Calculated properties

compound  case  theory  remark  result
elementary step CH₃CH₂I* ⟶ CH₃CHI* + H* on a Ru(0001) surface precovered with 2,4-dimethylpentadienyl (C7H11) at 1.3 nm⁻²  1.59 nm² cell, dmpd: 2,4-dimethylpentadienyl  RPBE//rev-vdW-DF2  any barrier to entering the layer is left out; only an estimate, as no saddle converged; further bonds break past the saddle  energy of the transition state relative to the gas-phase reactant 0.93 eV
the reaction MoHCp(CO)3* → MoHCp(CO)2* + CO* on Mo(110) precovered with 11.4 O per nm²  1.75 nm² cell  RPBE//rev-vdW-DF2  the layer has a lower arrangement that the search missed  energy of the transition state relative to the gas-phase reactant 0.08 eV; energy of the transition state less that on the clean surface, both relative to the gas 2.96 eV